AlN(0001) surface with three F atoms per four surface Al atoms, Ga atom (in C2H6Ga; bonded to 2 C, and to 2 F of the surface) of reacted GaMe3 (split into C2H6Ga (on Al and F) and CH3 (on Al)), coverage 1.00 × 10¹⁴ cm⁻² by r2SCAN+rVV10 (remark: the slab has an unscreened polarization field; other products may be lower) -> shortest Ga–C bond 1.91 Å, maximum Ga–C bond length 1.96 Å, smallest r(Ga–F) to a substrate atom 1.99 Å, distance from Ga to the farthest surface F atom bonded to it 2.00 Å, perpendicular height above the outermost heavy atom of the adsorbate-free substrate 1.2 Å